Simulation summary

With PBEsol, we obtain for hexagonal RaS (space group P6_3/mmc) a theoretical E_gap of 2.03 eV.
Calculations on CsAgHgSe2 (space group I-4m2) with AM05 yield a theoretical E_gap of 0.39 eV.
With HSE06, we obtain for monoclinic AuAg4In (space group P2/m) a theoretical E_gap of 0.00 eV.
Calculations on trigonal SrBi2O6 (space group P-31m) with rMGGAC yield a theoretical E_gap of 2.13 eV. As measured, it has an optical gap of 1.93 eV (diffuse reflectance).
With r²SCAN, we obtain for SiGeO4 (space group P1) (-0.5% biaxial strain in the (100) plane) a theoretical E_gap of 5.17 eV.
Calculations on Tl2In2Br5Cl (space group P1) with GW (G0W0@r2SCAN) yield a theoretical E_gap of 2.58 eV.
Calculations on cubic TiRuAl2 (space group F-43m) (-1.2% biaxial strain in the (001) plane) with HSE06 yield a theoretical E_gap of 0.86 eV.
Calculations on Cs2O (space group Fm-3m) with HSE06 yield a theoretical E_gap of 2.82 eV. Experimentally, Cs2O (R-3m) has a band gap of 2.0 eV (n-type).
Calculations on tetragonal LaPtSi (space group I4_1md) (-0.5% biaxial strain in the (001) plane) with vdW-DF-cx yield a theoretical E_gap of 0.00 eV. In experiments on unstrained LaPtSi (tI12, I41md), the band gap is 0 eV (a metal, no gap).
With HSE06, we obtain for orthorhombic Pd2Si (space group Immm) a theoretical E_gap of 0.00 eV. Measurements on Pd2Si (P-62m) find a band gap of 0 eV (a metal, no gap).
With rSCAN, we obtain for monoclinic SrCaO4 (space group C2) (+3% biaxial strain in the (001) plane) a theoretical E_gap of 3.47 eV.
With LDA, we obtain for orthorhombic Cs2PbBrI3 (space group Immm) (+0.8% biaxial strain in the (001) plane) a theoretical E_gap of 1.82 eV.
Calculations on tetragonal Hf2MoPd (space group P4/mmm) with TM yield a theoretical E_gap of 0.00 eV.
With AM05, we obtain for trigonal SrMg2N2 (space group P-3m1) (+2% biaxial strain in the (0001) plane) a theoretical E_gap of 1.66 eV.
Calculations on trigonal MgYNi2Bi2 (space group P-3m1) with LDA yield a theoretical E_gap of 0.00 eV.
Calculations on zinc-blende AlP (space group F-43m) (+1% biaxial strain in the (110) plane) with TASK yield a theoretical E_gap of 2.41 eV. In the lab, unstrained AlP (zincblende, F-43m) shows a band gap of 2.45 eV (298 K, indirect).
Calculations on rhombohedral YTlS2 (space group R-3m) (on the lattice of YTlSe2) with HISS yield a theoretical E_gap of 2.30 eV.
Calculations on La4RuCu (space group Cmmm) with HSEsol yield a theoretical E_gap of 0.00 eV.
With HSE03, we obtain for trigonal GeSn6C (space group P3m1) (+2.4% biaxial strain in the (0001) plane, other dimensions held) a theoretical E_gap of 0.00 eV.
Calculations on tetragonal W2Nb2GeSi7 (space group P4mm) with HSEsol yield a theoretical E_gap of 0.00 eV.
Calculations on rhombohedral Lu2PtAl3 (space group R-3m) (on the lattice of La2PtAl3) with LDA yield a theoretical E_gap of 0.00 eV.
Calculations on monoclinic AlNbO4 (space group C2/m) with HSE12s yield a theoretical E_gap of 5.35 eV.
With HISS, we obtain for HfTa2Ru3 (space group P4/mmm) (on the lattice of HfZr2Ru3) a theoretical E_gap of 0.00 eV.
Calculations on rock-salt NbC (space group Fm-3m) (+2.25% uniaxial strain along [111], other dimensions held) with HSE06 yield a theoretical E_gap of 0.00 eV. In experiments on unstrained NbC (NaCl type, Fm-3m), the band gap is 0 eV (a metal, no gap).